HSEsol gives Hf2ZrTiO8 [P-42m] a calculated VBM–CBM gap of 5.08 eV.

r2SCAN meta-GGA gives Ni3WLi2O8 [P6_3mc] a net spin moment of 0.29 μ_B/atom.